Simulation summary

Compound & Space group & Case & Functional & Density of states within about 0.2 eV of the Fermi level [states/eV per atom] \\
\hline
monoclinic Ta₃WC₂N₂ & Cm & (100) plane strained biaxially by +2.4% & TPSS & 0.414 \\